Calculated properties

Zr$_2$Pd/GaN (000$\bar{1}$) interface by r2SCAN with HSE06 band edges (remark: this method failed its lab check) => n-type Schottky barrier 0.38 eV, p-type Schottky barrier 2.77 eV
Cmcm ZrSi2(010) on R-3c Fe2O3(01-12) by r2SCAN+rVV10 with HSE06 band edges (remark: this method failed a lab check: a barrier's change between two metals on one substrate) => n-type Schottky barrier 1.15 eV, p-type Schottky barrier 2.29 eV
Fe$_3$Si (111)/Sc$_2$O$_2$S (0001) Schottky contact by r2SCAN+rVV10 with HSE06 band edges (remark: this method failed a lab check: a barrier's change between two metals on one substrate) => n-type Schottky barrier 0.71 eV, p-type Schottky barrier 2.54 eV
Pb/H-terminated diamond (100) interface by r2SCAN with HSE06 band edges (remark: this method failed its lab check) => n-type Schottky barrier 4.88 eV, p-type Schottky barrier 0.42 eV
TaC (100)/Ba$_2$SnO$_4$ (001) Schottky contact by r2SCAN+rVV10 with HSE06 band edges (remark: this method failed a lab check: a barrier's change between two metals on one substrate) => n-type Schottky barrier 0.88 eV, p-type Schottky barrier 3.54 eV
VRh/ZnTe (001) interface by r2SCAN with HSE06 band edges (remark: this method failed its lab check) => n-type Schottky barrier 1.46 eV, p-type Schottky barrier 0.50 eV
Cu(111) on CeO2(111) (fluorite structure) by r2SCAN+rVV10 with HSE06 band edges => n-type Schottky barrier 0.82 eV
TiGe$_2$ (111)/As$_2$Te$_3$ (001) Schottky contact by r2SCAN+rVV10 with HSE06 band edges (remark: this method failed a lab check: a barrier's change between two metals on one substrate) => n-type Schottky barrier 0.23 eV, p-type Schottky barrier 0.43 eV
Cu$_3$Au (111) contact to monolayer WSe$_2$ by r2SCAN+rVV10 with HSE06 band edges (remark: this method failed a lab check: a barrier's change between two contacts, against spectra) => n-type Schottky barrier 0.729 eV, p-type Schottky barrier 1.02 eV
Si_Ge at the Al(001)/Ge(001) interface, 1.55×10¹⁴ per cm² by DFT (r2SCAN) (remark: an idealized interface; this method failed its lab check) => Φ$_{Bn}$ 0.16 eV, barrier height for hole injection from the contact 0.19 eV
YIn on Si(110) by r2SCAN with HSE06 band edges (remark: this method failed its lab check) => n-type Schottky barrier 0.37 eV, p-type Schottky barrier 0.75 eV
ZrW$_2$ (110)/rhombohedral LaAlO$_3$ (10$\bar{1}$4) Schottky contact by r2SCAN+rVV10 with HSE06 band edges (remark: this method failed a lab check: a barrier's change between two metals on one substrate) => n-type Schottky barrier 1.14 eV, p-type Schottky barrier 4.11 eV